Calculated properties

Li2HOCl (space group Pnma) | PBEsol | volume per atom 14.5 Å³/atom
InGaSe2 (space group R3m), +4.5% uniaxial strain along [1-100], other dimensions held | rev-vdW-DF2 | E_strain 11.12 meV per atom | uniaxial stress (tension positive) 2.873 GPa
CdI2-type ferrous chloride, started as C2/m | r²SCAN+rVV10 (remark: doubtful: it includes the strain energy of another functional's geometry) | energy per atom referenced to the R-3m structure 0.29 meV per atom
SnMo3S8 (space group Imm2) | GFN1-xTB (tight binding) (remark: doubtful: it relaxed to a cell whose proportions differ from the given one's by over 8%) | DOS near EF (about ±0.4 eV) 0.181 states/eV per atom